Computed values

Compound, Space group, Theory, Average atomic basin volume of zirconium from Bader analysis [Å^3], Average atomic basin volume of iridium from Bader analysis [Å^3], Average atomic basin volume of silicon from Bader analysis [Å^3]
Zr₂Ir₃Si₅, Ibam, DFT (r2SCAN), 14.2, 24.2, 11.2